formula; symmetry; method; result
Tl2InBr3; R-3c; r²SCAN+rVV10; "first-neighbor distance r(In–Br) 3.28 Å; first-neighbor distance r(Tl–Br) 3.29 Å"
CrPd4Pt; Pmmm; r2SCAN; magnitude of ms(Cr) with SOC 3.26 μ_B
CaRu3B2; P6/mmm; r2SCAN; "3d-projected local density of states at the Fermi level per eV per calcium atom 0.16; 4d-projected local density of states at the Fermi level per eV per ruthenium atom 1.09; 2p-projected local density of states at the Fermi level per eV per boron atom 0.17"
CoTiTaO6; P42nm; r²SCAN+U; "m*_DOS (electrons) 1.0 m_0; CB effective density of states at 300 K 2.6e+19 per cm³; energy separation to the next conduction band 0.43 eV; effective mass of a hole (m*h) 2.0 m_0; hole DOS mass mdh 2.1 m_0; NV (300 K) 7.5e+19 per cm³"
ScPd14Ga; P4/mmm; r2SCAN; N(EF) 0.95 per eV per atom
NiCuZnGa; F-43m; r2SCAN; bulk modulus B0 155 GPa
SrSnBi2; P4/mmm; r²SCAN+rVV10; "bare plasma frequency ωpl 6.80 eV; Fermi velocity vF (rms) 10.1 ×10⁵ m/s; ρ0λ product 11.5 ×10⁻¹⁶ Ω m²; lowest Drude plasma frequency 5.86 eV; maximum plasma energy ħω_p 7.22 eV; electrical resistivity times electron mean free path (ρ·λ) for transport along the best axis 10.7 ×10⁻¹⁶ Ω m²"
Sc4O4Se3; Amm2; r2SCAN; "avg. Bader charge (Sc) 2.02 e; avg. Bader charge (O) -1.36 e; avg. Bader charge (Se) -0.88 e"